Calculated properties

[PBE] Si₃CGe₂ (#156), (112̄0) face, 5.5 Å thick (remark: doubtful: it includes the strain energy of another functional's geometry): γ_surf = 0.7 J/m2
[PBEsol] Co₂GeSi (#4), (001) face, 4.5 Å thick: γ_surf = 2.2 J/m2
[PET-MAD-S 1.6 (machine-learned potential)] AlAg (#166), (112̄0) face, 5.8 Å thick: γ_surf = 1.0 J/m2
[r²SCAN] ZnSiO3 (C2/m), (100) surface, 17.6 Å film (remark: doubtful: it includes the strain energy of another functional's geometry): γ_surf = 1.9 J/m2
[PET-OMat-S (machine-learned potential)] Ni₂GeSi (#31), (010) face, 15.8 Å thick: γ_surf = 1.5 J/m2
[EAM (force field)] FeCo (#65), (010) face, 12.1 Å thick: γ_surf = 1.8 J/m2
[PET-OMAD-S (machine-learned potential)] RuGe (#221), (110) face, 8.5 Å thick: γ_surf = 1.4 J/m2
[revPBE] Ta₂AsP (#187), (112̄0) face, 10.0 Å thick (remark: doubtful: it includes the strain energy of another functional's geometry): γ_surf = 2.2 J/m2
[PET-OMAD-S (machine-learned potential)] TiMoC (I-4m2), (100) surface, 8.5 Å film: γ_surf = 2.2 J/m2
[PBEsol] In₄CuAu (#97), (100) face, 13.6 Å thick: γ_surf = 0.7 J/m2
[MACE-MPA-0+D3(BJ) (machine-learned potential)] NbP (I41md), (110) surface, 7.1 Å film: γ_surf = 2.7 J/m2
[LDA] GaAlN2 (P3m1), (11-20) surface, 6.3 Å film (remark: doubtful: it includes the strain energy of another functional's geometry): γ_surf = 2.2 J/m2
[PBE] Ge₅S₂Te₃ (#8), (010) face, 4.0 Å thick (remark: doubtful: it includes the strain energy of another functional's geometry): γ_surf = 0.1 J/m2
[r²SCAN+rVV10] NiCu2Al4 (R3m), (11-20) surface, 4.1 Å film (remark: doubtful: it includes the strain energy of another functional's geometry): γ_surf = 1.6 J/m2
[RPBE] BaFe2S4 (I4/m), (100) surface, 10.9 Å film (remark: doubtful: it includes the strain energy of another functional's geometry): γ_surf = 0.0 J/m2
[PBE+D3(BJ)] zinc-blende GaN (F-43m), (110) surface, 11.1 Å film (remark: doubtful: it includes the strain energy of another functional's geometry): γ_surf = 2.1 J/m2
[r²SCAN+rVV10] AlGaO₃ (#9), (010) face, 8.4 Å thick (remark: doubtful: it includes the strain energy of another functional's geometry): γ_surf = 1.3 J/m2
[PET-OMat-S (machine-learned potential)] Ni₂Pt (#71), (001) face, 11.6 Å thick: γ_surf = 2.0 J/m2
[PBE] δ-hafnium nitride, (001) face, 6.8 Å thick: γ_surf = 1.4 J/m2
[WC] Al₂CoRh (#123), (110) face, 6.2 Å thick (remark: doubtful: it includes the strain energy of another functional's geometry): γ_surf = 2.3 J/m2
[PBE] SnCuNi₂ (#40), (010) face, 9.2 Å thick (remark: doubtful: it includes the strain energy of another functional's geometry): γ_surf = 1.1 J/m2
[PBE] PdNiGe2 (P21/m), (010) surface, 7.1 Å film: γ_surf = 1.2 J/m2
[PBEsol] Mo₂W (#69), (001) face, 20.0 Å thick: γ_surf = 3.2 J/m2
[r²SCAN] tantalum pentoxide (Ta₂O₅) (#65), (010) face, 13.0 Å thick: γ_surf = 0.8 J/m2
[PET-MAD-S 1.6 (machine-learned potential)] CuPt-ordered In₂PAs, (112̄0) face, 4.2 Å thick: γ_surf = 0.5 J/m2
[SevenNet-l3i5 (machine-learned potential)] Ta₃CN₂ (#8), (010) face, 4.4 Å thick: γ_surf = 2.8 J/m2
[PBEsol] TlYBr₄ (#65), (010) face, 20.9 Å thick: γ_surf = 0.0 J/m2
[Buckingham (force field)] anatase titanium dioxide, (110) face, 4.0 Å thick: γ_surf = 2.2 J/m2; vs experiment: TiO2 (anatase, I41/amd): mean surface energy 0.74 J/m² (anhydrous surface)
[LDA] Al₂Ga₂As₃Sb (#160), (112̄0) face, 6.2 Å thick (remark: doubtful: it includes the strain energy of another functional's geometry): γ_surf = 0.8 J/m2
[PW91] tin diselenide (SnSe₂) (#122), (110) face, 17.8 Å thick (remark: doubtful: it includes the strain energy of another functional's geometry): γ_surf = 0.4 J/m2
[WC] AlTa (#187), (112̄0) face, 8.8 Å thick (remark: doubtful: it includes the strain energy of another functional's geometry): γ_surf = 2.3 J/m2
[PBEsol] Sc₂YN₃ (#71), (001) face, 4.9 Å thick: γ_surf = 3.4 J/m2